First-principles data

VO<sub>5</sub>As (P4/n, #85), (001) slab; DFT (r2SCAN); surface energy 0.08 J/m²
BiSiAsO<sub>6</sub> (P312, #149), (11-20) slab; DFT (r2SCAN); surface energy 0.99 J/m²
PdZn<sub>8</sub>Cd<sub>15</sub>Mg<sub>8</sub>O<sub>32</sub> (C2/m, #12), (001) slab; DFT (r2SCAN); surface energy 0.75 J/m²
NbCu2Au15In2 (Pm), (100) surface; DFT (r2SCAN); surface energy 0.86 J/m²